DFT results

compound  case  functional  remark  core-level Mo 3d5/2 binding energy (from the Fermi level, calibrated to one measured line) [eV]  core-level Mo 3d5/2 binding-energy shift (relative to the substrate's own line) [eV]  initial-state part of the Mo 3d5/2 shift (relative to the substrate's own line) [eV]  final-state (screening) part of the Mo 3d5/2 shift (relative to the substrate's own line) [eV]
Mo(110) (clean surface)  surface Mo atom (bonded to 10 Mo, and to F and B of the adsorbate; 0.1 Å above the adsorbate-free surface's top heavy atom; one of 3 alike) beside intact adsorbed BF3, 0.89 nm⁻² coverage  r2SCAN ΔSCF on r2SCAN+rVV10 geometries  its lab check passed, but had no case like this  227.88  -0.02  0.13  -0.15